Simulation summary

When Co₂Pt₃NiCu₂ [No. 2] is calculated with HSE06, the calculated band gap is 0.00 eV.
When a tungsten-on-iron substitution (site 2 of 4) in Fe₁₃Ge₃ [No. 221] (1/26 substitution) is calculated with PBEsol, the substitution energy is -0.26 eV.
When In₄GaP₄Sb(010) [No. 44] (4.2-Å-thick slab) is calculated with HISS+SOC, the electron affinity is 3.69 eV.
We ran HSE06+D3(BJ) on a sheet of ZrTiSnS₆ [No. 146] (1L) and found that its calculated band gap is 1.35 eV.
We ran PBEsol on a tantalum-on-iron substitution in FePt₃ [No. 123] (1/8 substitution) and found that its density of states within about 0.4 eV of the Fermi level is 0.901 states/eV per atom, its spin polarisation near the Fermi level is -3.83 %, its net spin moment of the cell is 4.748 μB and its largest spin moment on one atom is 3.333 μB.
When a selenium-on-nitrogen substitution (site 1 of 6) in HfZr₄TiN₆ [No. 156] (1/18 substitution) is calculated with HSE06, the density of states within about 0.4 eV of the Fermi level is 0.276 states/eV per atom.
We ran PBEsol on BaRh₂In₅(010) [No. 71] (15.6-Å-thick slab) and found that its work function is 3.66 eV.
We ran r2SCAN+D3(BJ)-ATM on ZrTa₂WC₄ [No. 160] and found that its calculated band gap is 0.00 eV.
When SrYAgSTe₂ [No. 63] is calculated with PBEsol, the electron effective mass is 0.51 electron masses.
We ran HSE06 on a neutral missing oxygen atom (3-fold site) in SiBi₃O₇ [No. 173] (pure-element reservoirs, 44-atom supercell) (remark: doubtful: it includes the strain energy of another functional's geometry) and found that its formation energy is -1.48 eV.
We ran N12 on SrZnOTe(112̄0) [No. 186] (8.3-Å-thick slab) and found that its electron affinity is 2.10 eV.
We ran r²SCAN on In substituting for Pb (next to 5 Se and 1 Te) in Pb5Se2Te3 [Fmmm] (1 in 15) and found that its lattice constant a is 6.408 Å, its lattice constant b is 6.409 Å, its lattice constant c is 31.73 Å, its mean distance from the doped site to its 6 nearest neighbours is 3.140 Å and its change in volume per atom is -0.688 %.
We ran r²SCAN on a phosphorus-on-sulfur substitution (site 2 of 2) in a sheet of Sn₃S₅Se (1/20 substitution) (remark: doubtful: the run may have ended in a false, metastable or unconverged electronic or spin state) and found that its calculated gap between filled and empty levels is 0.000 eV.
We ran GAM on a tungsten-on-bismuth substitution in Cu₃BiSe₄ [No. 121] (1/4 substitution) (remark: doubtful: it includes the strain energy of another functional's geometry) and found that its substitution energy is 1.07 eV.
When Ni₂AuSn₄(112̄0) [No. 166] (6.3-Å-thick slab) is calculated with r²SCAN, the surface energy is 0.89 J/m².
When neutral antisite nickel on the arsenic sublattice in NiZnAs [No. 216] (pure-element reservoirs, 24-atom supercell) is calculated with mBEEF (remark: doubtful: it includes the strain energy of another functional's geometry), the formation energy is 1.78 eV.
We ran PET-OMAD-S (machine-learned potential) on Rh₃GeBi₂ [No. 36] and found that its formation energy is -0.32 eV per atom.
When a lead-on-silicon substitution (4-fold site) in Ca₂Ni₄AlSi₃ [No. 21] (1/9 substitution) is calculated with OFR2 (remark: doubtful: it includes the strain energy of another functional's geometry), the substitution energy is 1.42 eV.
When Ru₃Rh [No. 44] is calculated with MACE-MPA-0 (machine-learned potential), the lowest optical phonon at the zone centre (negative if imaginary) is 131.6 cm⁻¹.
We ran r2SCAN+SOC on PtSbAs [No. 14] and found that its density of states within about 0.4 eV of the Fermi level is 0.172 states/eV per atom.
When Be substituting for Pt in PtS [P42/mmc] (1 in 16) is calculated with r²SCAN, the substitution energy is -0.04 eV.
We ran HSE06+D3(BJ) on an iodine-on-selenium substitution (6-fold site) in Sb₂Se₂Te [No. 160] (1/14 substitution) and found that its calculated widest gap near the Fermi level is 0.611 eV and its calculated gap between filled and empty levels is 0.000 eV.
We ran r²SCAN on K₃AgH₄ [No. 44] and found that its volume is 19.5 Å³ per atom.
When a tin-on-tantalum substitution in lithium tantalate [No. 63] (1/6 substitution) is calculated with r2SCAN+rVV10 (remark: doubtful: it includes the strain energy of another functional's geometry), the substitution energy is 7.02 eV.